DFT results

Q: What does dielectric-dependent r2SCAN hybrid on r2SCAN geometries give for interstitial Zn at the Ga core of the 30° Shockley partial in GaP (space group F-43m) (Burgers vector 1/6⟨112⟩, line along ⟨110⟩, glide plane (111), core structure: glide set, with its core atoms paired along the line, one defect per 15.4 Å of line) (remark: the same calculation in r2SCAN missed its lab check in Si)?
A: The binding energy to the dislocation (positive if they attract, Fermi level at mid-gap, charge 0 at the core and +2 in the bulk) is 1.48 eV.

Q: What does harmonic transition-state theory on optB88-vdW//rev-vdW-DF2 give for cleavage of iodine from surface-bound AlI₃, with AlI₂ and I both staying adsorbed, on NiAl(100) terminated by aluminum (remark: the same calculation in rev-vdW-DF2 missed its lab check on barriers; an adsorbate has partly split; it probably has a faster way to split)?
A: The log10 of the backward rate constant in s⁻¹ (300 °C, per site at unit coverages) is 8.1.

Q: What does r2SCAN+rVV10 give for the band of the bend of OH bonded to Si (mixed with the Si-O stretch of OH bonded to Si; the higher in wavenumber of 2 such; one mode per cell) at the reacting site before the step O-HfCl3* + N2H4 → O-HfCl2(NHNH2)* + HCl (earlier: HfCl4 binds at O-H and loses Cl as HCl) on OH-terminated α-cristobalite SiO₂(101) with 4.9 single Si-OH groups per nm² (in-plane cell area of 1.6 nm²) (remark: not checked against measurements)?
A: The infrared intensity (per cell, field normal to the surface) is 52 km/mol.

Q: What does HSE06 hybrid DFT give for fluorine on the nitrogen site near the Al₂O₃/GaN(0001) interface (depth 0.4 Å in the GaN, Ga-polar (0001) face against Al₂O₃, interface 1) (remark: one site in one model; shallow levels aren't counted; includes a wider rearrangement of the stack)?
A: The stable charge with the Fermi level at the VBM of GaN is 2 e and the stable charge with the Fermi level at the CBM of GaN is 0.00 e.

Q: What does optB86b-vdW on r2SCAN geometries give for the point defect W_Ru in Ru₂Al₃ (space group I4/mmm) (rich limits from the elemental reference phases or the onset of spontaneous vacancy formation, neglecting secondary compound phases) (remark: not checked against measurements)?
A: The solution energy (Ru-rich, W from bulk W) is 2.37 eV and the solution energy (Al-rich, W from bulk W) is 0.70 eV.

Task: estimate the HSE06 hybrid DFT result for a Si atom (bonded to 1 H at 1.70 Å and 4 Si at 2.33 to 2.53 Å; bonded to the added H; 7.9 Å into the Si from the interface) at interstitial H (charge -1; 8.5 Å into the Si from the interface) in a stack of (111)Si/SiO₂ structure (remark: one small model of the interface).
Answer: intrinsic-atomic-orbital (IAO) charge of Si (ground state) 0.08 e

Q: What does optB86b-vdW on r2SCAN geometries give for the point defect Rhᵢ in Ta₄N₃ (space group I4/mmm) (vacancy-ordered rock-salt structure) (remark: not checked against measurements)?
A: The solution energy (against bulk Rh) is 4.41 eV.

Q: What does r2SCAN meta-GGA give for cleavage fracture on a (0001) plane decorated with Cu_Ru substitutional defects in Ru (space group P6₃/mmc) (Cu areal density 7.9 nm⁻², i.e. 1 per 2 in-plane primitive cells, uncharged cell, interlayer spacing 2.13 Å at the cut) (remark: r2SCAN probably overstates the clean faces' magnetism)?
A: The traction (at a rigid opening of 2.2 Å) is 6.09 GPa.

Task: estimate the transition-state theory with Eckart tunneling on ωB97M-V//ωB97X-D3(BJ) result for the gas-phase protolysis WH2Cp2 + (CH3)3CNH2 → WH((CH3)3CNH)Cp2 + H2 (remark: this method missed its lab check on rates).
Answer: log10 of the rate constant in cm³ molecule⁻¹ s⁻¹ (100 °C, high-pressure limit) -53.3, log10 of the rate constant in cm³ molecule⁻¹ s⁻¹ (200 °C, high-pressure limit) -45.3, log10 of the rate constant in cm³ molecule⁻¹ s⁻¹ (300 °C, high-pressure limit) -40.0 and log10 of the rate constant in cm³ molecule⁻¹ s⁻¹ (400 °C, high-pressure limit) -36.3

Q: What does harmonic transition-state theory on RPBE//rev-vdW-DF2 give for the reaction Ti(CH3)Cl3* + Al* → Ti(CH3)Cl2* + AlCl* on Al-terminated Al3Ti(110) precovered with 17.1 Al per nm² (1.4 nm² cell) (remark: the surface itself rearranges; the layer rearranges into a higher form than its reference, and a lower one may exist; the program warned about an electronic state; the barrier may be too low, as DFT didn't follow the whole path; DFT didn't follow the whole path; may be too fast, as any rise to the separated fragments isn't counted)?
A: The log10 of the forward rate constant in s⁻¹ (200 °C, per site at unit coverages) is 13.0, the log10 of the forward rate constant in s⁻¹ (300 °C, per site at unit coverages) is 13.1 and the log10 of the forward rate constant in s⁻¹ (400 °C, per site at unit coverages) is 13.1.

Task: estimate the HSE06 ΔSCF on r2SCAN geometries result for the Hf_Al–Y_Al center in α-Al₂O₃ (charge +1, atom: O with 2 Al at 1.87 to 1.88 Å, 1 Hf at 2.09 Å and 1 Y at 2.36 Å, 2.1 Å from the defect) (remark: such values missed their lab check).
Answer: core-level O 1s binding-energy shift (relative to the perfect crystal) 0.20 eV

Task: estimate the DFT (PBEsol) result for the band of the antisymmetric C-H stretch of CH3 bonded to Si (2 modes per cell) at the reacting site after the step SiH3CH3(g) → SiH2CH3* + H* (at the two atoms of one dimer (bare Ge and bare Ge)) on bare germanium (001) surface with a 2×1 reconstruction (in-plane cell area of 2.6 nm²) (remark: the product may have lower forms).
Answer: mean length of the stretching bonds 1.103 Å